{"formula": "amorphous solid Ti48Al12C40", "case": "melt-quenched, frozen ions", "xc": "PBEsol + Kubo-Greenwood", "remark": "the same calculation in r2SCAN missed its lab check on glasses; some light atoms bonded to each other; a learned potential made the glass", "ρ(T → 0) [μΩ cm]": 225}
{"formula": "indium(III) phosphide", "case": "vacancy–beryllium complex (V_{P}–Be_{In}), charge +2, atom: P with 1 Be at 2.14 Å and 3 In at 2.57 to 2.59 Å, 2.1 Å from the defect", "xc": "DFT-r2SCAN", "ground-state q_Bader(P) [e]": -1.15, "Bader charge difference Δq of P (defective minus pristine crystal) [e]": -0.33}
{"formula": "hexagonal La2O3(0001), originally bare, with an adsorbed HCl density of 0.8 nm⁻²", "case": "periodic surface cell, 1.20 nm² in area", "xc": "r2SCAN+rVV10", "remark": "from a provisional projection", "ICOHP_avg,before of retained La–O back bonds for surface La that ends up bonded to 1 added Cl [eV]": -3.24, "mean ICOHP of remaining lanthanum–oxygen back bonds after the modification at surface La attached to 1 added Cl [eV]": -2.90}
{"formula": "the second intermediate in the aqueous cleavage of the Si-H bond of Si(SiH3)3-H (a cluster model of silicon) by OH⁻", "case": "2 further explicit waters, etchant at 1 mol/L, associative path; at this point: with the bond broken and a new group on the center", "xc": "ωB97M-V/SMD//B3LYP-D4", "IAO partial charge of the central Si [e]": 0.53, "IAO-derived partial atomic charge on the H being displaced [e]": -0.50, "Wiberg bond order (WBO) of the new silicon–oxygen bond": 0.79}